compound & space group & functional & result \\
\hline
Na2Cr2TiS6 & C2/m & r2SCAN & electron mass (at 4° from a) 2.7 m_e; electron mass (along b) 2.7 m_e; electron mass (at 4° from the normal to the ab plane) 12 m_e \\
UHBr2 & P63/mmc & r²SCAN+rVV10 & electron mass (in the ab plane) 6.9 m_e; electron mass (along c) 16 m_e \\
RbMgAuSe2 & Cmme & r²SCAN+rVV10 & electron mass (along c) 0.32 m_e; electron mass (along b) 0.35 m_e; electron mass (along a) 0.45 m_e \\
K4Zn2GeSi & Amm2 & r2SCAN & electron mass (along a) 0.48 m_e; electron mass (along b) 0.76 m_e; electron mass (along c) 1.9 m_e \\
C12H9Br3N2Zn & P-1 & r²SCAN+rVV10 & electron mass (at 14° from the normal to the ac plane) 2.7 m_e; electron mass (at 16° from the normal to the bc plane) 7.6 m_e; electron mass (at 6° from c) 12 m_e \\
Sr4PbO6 & R-3c & r2SCAN & electron mass (in the ab plane) 0.42 m_e; electron mass (along c) 0.44 m_e \\
SrCa2Si3O9 & P-1 & r2SCAN & electron mass (at 2° from [110]) 0.45 m_e; electron mass (at 20° from [1−10]) 0.48 m_e; electron mass (at 20° from the normal to the ab plane) 0.49 m_e \\
BaCdAsF & P4/nmm & r2SCAN & electron mass (in the ab plane) 0.19 m_e; electron mass (along c) 1.6 m_e \\
NaTiP2O7 & P21/c & r²SCAN+U & electron mass (at 9° from a) 13 m_e; electron mass (along b) 13 m_e; electron mass (at 9° from the normal to the ab plane) 21 m_e \\
Na2MgSn & P63/mmc & r2SCAN & electron mass (in the ab plane) 0.24 m_e; electron mass (along c) 0.35 m_e \\
Na2AgPdF6 & P1 & r2SCAN & electron mass (at 4° from [10−1]) 1.2 m_e; electron mass (at 4° from b) 2.8 m_e; electron mass (at 4° from [1−11]) 34 m_e \\
SrAsF5 & Pbcm & r2SCAN & electron mass (along b) 1.1 m_e; electron mass (along c) 1.2 m_e; electron mass (along a) 1.3 m_e \\
Bi3O4F & R-3m & r2SCAN & electron mass (in the ab plane) 0.61 m_e; electron mass (along c) 0.42 m_e \\
ScInVCl6 & P-31c & r²SCAN+U+rVV10 & electron mass (in the ab plane) 6.1 m_e; electron mass (along c) 3.7 m_e \\
K3Ra2UO6 & C2/m & r²SCAN+U & electron mass (at 4° from the normal to the ab plane) 0.91 m_e; electron mass (at 4° from a) 2.0 m_e; electron mass (along b) 3.0 m_e \\
BiMnFeAmO6 & P21 & r²SCAN+U & electron mass (along b) 1.2 m_e; electron mass (at 24° from the normal to the bc plane) 1.2 m_e; electron mass (at 12° from [101]) 2.8 m_e \\
K3PmTm2O6 & C2/m & r2SCAN & electron mass (at 4° from [101]) 0.66 m_e; electron mass (along b) 0.72 m_e; electron mass (at 9° from [10−1]) 0.76 m_e \\
silver niobate (AgNbO3) & Cmcm & r2SCAN & electron mass (along b) 0.32 m_e; electron mass (along c) 0.33 m_e; electron mass (along a) 2.6 m_e \\
FeIn2SnO6 & P1 & r²SCAN+U & electron mass (at 12° from [101]) 0.23 m_e; electron mass (across that direction) 0.25 m_e \\
Ba8Ti3Nb4O24 & P3m1 & r2SCAN & electron mass (in the ab plane) 1.1 m_e \\
Ni(H2PO2)2·6H2O & C2/c & r²SCAN+rVV10 & electron mass (normal to the ab plane) 3.2 m_e; electron mass (along b) 3.4 m_e; electron mass (along a) 4.5 m_e \\
SrYF5 & C2/c & r2SCAN & electron mass (at 2° from the normal to the bc plane) 1.0 m_e; electron mass (along b) 1.1 m_e; electron mass (at 2° from c) 2.1 m_e \\
Ba2OS & Pnma & r²SCAN+rVV10 & electron mass (along b) 0.43 m_e; electron mass (along a) 0.66 m_e; electron mass (along c) 0.72 m_e \\
CsRb2OCl & Amm2 & r²SCAN+rVV10 & electron mass (along b) 0.41 m_e; electron mass (along c) 0.44 m_e; electron mass (along a) 0.44 m_e \\